Zr2CoAu (P4/mmm) was studied in DFT (r2SCAN), where its ρλ product along the least favorable axis equals 31.5 ×10⁻¹⁶ Ω m².
Within DFT (r2SCAN), jacutingaite (HgPt2Se3) is found to have a ρλ product along the least favorable axis of 121 ×10⁻¹⁶ Ω m².
La2Au4ZnGa3 (P-4m2) was studied in DFT (r2SCAN), where its ρλ product along the least favorable axis equals 33.1 ×10⁻¹⁶ Ω m².
Within DFT (r2SCAN), Ti3Co2 (P4/mmm) is found to have a ρλ product along the least favorable axis of 19.3 ×10⁻¹⁶ Ω m² and a current spin polarization of 37 %.
Within DFT (r2SCAN), LaYNiPt (Amm2) is found to have a ρλ product along the least favorable axis of 19.3 ×10⁻¹⁶ Ω m².
Within DFT (r2SCAN), Lu3PtAl3Si2 (P-62m) is found to have a ρλ product along the least favorable axis of 24.8 ×10⁻¹⁶ Ω m².
HfZr2Cu3Al3 (Amm2) was studied in DFT (r2SCAN), where its ρλ product along the least favorable axis equals 40.2 ×10⁻¹⁶ Ω m².
SrNi10P6 (Pnma) was studied in DFT (r2SCAN), where its ρλ product along the least favorable axis equals 47.0 ×10⁻¹⁶ Ω m².
Sr2Cu3Zn5 (P-4m2) was studied in DFT (r2SCAN), where its ρλ product along the least favorable axis equals 21.6 ×10⁻¹⁶ Ω m².
Within DFT (r2SCAN), Mn2FeAuN (P4/mmm) is found to have a ρλ product along the least favorable axis of 23.0 ×10⁻¹⁶ Ω m² and a current spin polarization of 36 %.
Within DFT (r2SCAN), Pd9Cu2Te (P4/mmm) is found to have a ρλ product along the least favorable axis of 12.4 ×10⁻¹⁶ Ω m² and a current spin polarization of 10 %.
La3W2N6 (I4/mmm) was studied in DFT (r2SCAN), where its ρλ product along the least favorable axis equals 104 ×10⁻¹⁶ Ω m².